Simulation summary

crystal  space group  case  theory  remark  work function [eV]
AuNi3Sb8  R-3, no. 148  (0001) face, thickness t = 3.6 Å  GGA-PBEsol  -  4.30
Ti5ZnSb2  I4/mcm  (100) surface, 10.4 Å film  DFT-LDA  -  4.07
VWO4  Pmn2_1, no. 31  (1 0 0) face, thickness t = 5.6 Å  GGA-PBEsol  -  4.26
TiSc5As6  C2/m, no. 12  (0 1 0) face, thickness t = 17.0 Å  r²SCAN  -  3.80
HfNb4N5  I4/m  (100) surface, 10.5 Å film  HSE  -  3.13
Ni2TaTe3  -  Co replacing Ni (Co_Ni) (9-fold site) in a sheet, substituted fraction x = 1/12  GGA-PBEsol  doubtful: the result may have an error that comes from the set-up or the analysis  4.57
Ru3Sc4Si  -  (110)-oriented film, ≈9-Å-thick layer with the outermost Ru substituted by Os, indices in the ordered crystal's lattice basis  r²SCAN  -  4.34
NiMn2O8  -  Ru replacing Mn (Ru_Mn) in a sheet, substituted fraction x = 1/6  GAM  doubtful  7.39